Computed values

With HSE06+D3(BJ), we obtain for Sn3SiS4Te4 (P1, triclinic) a mixing energy relative to SiSTe and SnSTe in the P21/c structure of -1.361 meV atom⁻¹. Calculations on SnSi3S4Te4 (P1) with DFT-LDA yield a mixing energy relative to SiSTe and SnSTe in the P21/c structure of 1.219 meV atom⁻¹.